First-principles data

GeSi2N4 (space group Pm) (at 5 GPa) was studied in HSE06@PBE, where its calculated E_gap equals 5.25 eV.